Calculated properties

Q: What does BLYP give for Hf3SiO8(100) surface [Cmmm] (9.9 Å thick)?
A: The surface energy γ is 1.07 J m⁻².

Q: What does PBEsol give for the (11-20) surface of NbAlMo [P3m1] (4.5 Å film)?
A: The computed bandgap is 0.00 eV.

Q: What does r2SCAN+rVV10 give for ordered Si0.5Ge0.4Sn0.1 [R3m]?
A: The electronic density of states near the Fermi level (within about 0.4 eV) is 0.077 states/eV per atom.

Task: estimate the r2SCAN result for a nitrogen substitutional on oxygen (3-fold site) in NbK3O8 [I-42m] (site fraction 1/16).
Answer: unit cell dimension a 6.836 angstrom, c-axis length 7.798 angstrom, mean distance between the dopant and the closest atom 1.365 angstrom and relative variation of the volume per atom 1.193 %